We ran GFN1-xTB (tight binding) on N5Ti4 [#87] and found that its V/N is 9.4 Å3/atom.